{"formula": "substitutional nitrogen impurity (N_O) in low-density (5.24 g cm⁻³) amorphous InGaZnO4", "case": "O site, d(O–Ga) = 1.86, 1.88 Å and d(O–Zn) = 2.04 Å in the pristine structure, EF = E_CBM, chemical potentials from ½N2 and ½O2", "xc": "DD-PBE0", "remark": "a learned potential made the glass; not checked against measurements, and a related check on crystals missed; one site in one model", "formation energy (charge +1) [eV]": 6.27, "formation energy (charge -1) [eV]": 3.19}
{"formula": "a single Cu adatom on Ru(0001) with W in a quarter of its top layer", "xc": "r2SCAN+rVV10", "remark": "the added element's arrangement is assumed", "distance to the nearest Ru atom (at its lowest site) [Å]": 2.48, "height above the clean surface's outermost atom (at its lowest site) [Å]": 1.95, "Bader charge (at its lowest site) [e]": -0.01, "magnitude of its Hirshfeld spin moment (at its lowest site) [μB]": 0.00}